Calculated properties

Task: estimate the r²SCAN result for Re3BeAlSi4 (Cm).
Answer: density 10.30 g/cm³ and cohesive energy 5.87 eV/atom

Task: estimate the r²SCAN result for Mg5HgGa3Al (R3m).
Answer: density 4.84 g/cm³, energy above competing phases 80 meV/atom, cohesive energy 2.21 eV/atom and states at Fermi level 0.32 per eV per atom

Task: estimate the rev-vdW-DF2 result for Cd3HfCl6 (C2/m).
Answer: density 4.54 g/cm³

Task: estimate the r²SCAN result for InAsO4 (I-4).
Answer: density 3.73 g/cm³ and cohesive energy 4.23 eV/atom

Q: What does r²SCAN give for Ir3Be5Si (I4mm)?
A: The density is 11.38 g/cm³, the cohesive energy is 5.55 eV/atom and the states at Fermi level is 0.136 per eV per atom.

Task: estimate the r²SCAN result for AcCl3 (P6_3/m).
Answer: density 4.71 g/cm³, energy above competing phases -1463 meV/atom and cohesive energy 4.74 eV/atom
Experiment gives it a density of 4.81 g/cm³ (printed as specific gravity).

Q: What does r²SCAN+D4 give for YSeF (Pmmn)?
A: The density is 4.29 g/cm³ and the energy above competing phases is 151 meV/atom.

Q: What does r²SCAN+rVV10 give for Zn2In2N3F (Pmc2_1)?
A: The density is 6.15 g/cm³, the energy above competing phases is 16 meV/atom and the cohesive energy is 3.56 eV/atom.

Task: estimate the r²SCAN result for T2-MgAl2C2.
Answer: density 2.98 g/cm³ and cohesive energy 5.01 eV/atom

Q: What does r²SCAN+rVV10 give for Tb5O4I3Cl4 (R-3)?
A: The density is 5.46 g/cm³ and the energy above competing phases is 36 meV/atom.

Q: What does vdW-DF-cx give for MoRuGe (F-43m)?
A: The density is 9.03 g/cm³ and the energy above competing phases is 154 meV/atom.

Q: What does r²SCAN give for Mn5Si3-type Zr5Si3?
A: The density is 5.82 g/cm³, the energy above competing phases is 22 meV/atom, the cohesive energy is 6.17 eV/atom and the states at Fermi level is 0.37 per eV per atom.
When it is measured, the density is 5.9 g/cm³.

Q: What does GGA-PBEsol give for Tc5SiB2 (I4/mcm)?
A: The density is 9.59 g/cm³ and the states at Fermi level is 0.99 per eV per atom.

Q: What does r²SCAN give for NaYO2 (P6_3/mmc)?
A: The density is 4.26 g/cm³, the energy above competing phases is 37 meV/atom and the cohesive energy is 5.74 eV/atom.

Q: What does r²SCAN give for BaSrCd (I4mm)?
A: The density is 4.28 g/cm³ and the cohesive energy is 1.88 eV/atom.

Q: What does r²SCAN+U give for Fe4(OH)F7 (P1)?
A: The density is 4.49 g/cm³ and the energy above competing phases is 28 meV/atom.